Computed values

According to r²SCAN with HSE06 band edges, a Li self-interstitial in LiBeN (lithium beryllium nitride) (P21/c) (optimal growth conditions for forming the defect) (remark: further charges may be stable) has a formation energy with Fermi level in mid gap of 0.86 eV.
At the r²SCAN+rVV10 with HSE06 band edges level, Te-site Sb in rhombohedral Bi2Te3 (Wyckoff position 6c at (0, 0, 0.21), growth conditions giving the defect its lowest formation energy) shows a formation energy with Fermi level in mid gap of 0.29 eV.